Simulation summary

L12 Ni3Sn [Pm-3m], +1.6% uniaxial strain along [001], other dimensions held by DFT (r2SCAN) -> N(E) within ~0.2 eV of EF 0.677 states/eV per atom, average electron speed at the Fermi level 1.482 10⁵ m/s, E(ε) − E(0) 2.635 meV atom⁻¹, uniaxial stress (tension positive) 4.171 GPa